Meep, on r2SCAN gives Nb<sub>6</sub>Co<sub>16</sub>Si<sub>7</sub> (niobium cobalt silicide) in Fm-3m a wire-grid extinction ratio at 365 nm of 31.1 dB and a wire-grid transmittance at 365 nm of 67 %.
r2SCAN meta-GGA gives MgCd2Te3 in Cc an electronic permittivity by r2SCAN of 6.44.
r2SCAN meta-GGA gives Ru<sub>7</sub>B<sub>3</sub> (ruthenium boride) in P6<sub>3</sub>mc a resistivity at 300 K of 135.1 μΩ cm.
r2SCAN meta-GGA gives intermetallic RbAg<sub>3</sub>In<sub>2</sub> in Cmcm a phonon-limited resistivity at 300 K along the best direction of 24.84 μΩ cm.
r2SCAN meta-GGA gives Ni<sub>6</sub>GaSi (nickel gallium silicide) in P4/mmm a bulk modulus of 220 GPa.
HSE06 hybrid DFT predicts that Ba<sub>3</sub>Mg<sub>3</sub>TeO<sub>14</sub>P<sub>2</sub> in P321 has an energy of formation of -2.65 eV per atom.
r2SCAN meta-GGA gives intermetallic SrMg<sub>3</sub>Ga in P2<sub>1</sub>/m a shear modulus of 24 GPa and a Young's modulus of 58 GPa.
r2SCAN+rVV10 gives the (130) surface of BaHf<sub>4</sub>N<sub>6</sub> (barium hafnium nitride) in Cmcm a surface energy of 1.44 J/m².